Formula & Space group & System & Method & Result \\
\hline
Fe$_{2}$TeS$_{6}$ & P4$_{2}$/mnm & at 20 GPa & DFT-PBEsol & density of states within about 0.4 eV of the Fermi level 0.631 states/eV per atom; spin polarisation near the Fermi level -11.31 %; largest spin moment on one atom 0.841 μB \\
TaHf$_{5}$O$_{12}$ & C2/m & - & DFT-r2SCAN & density of states within about 0.4 eV of the Fermi level 0.295 states/eV per atom \\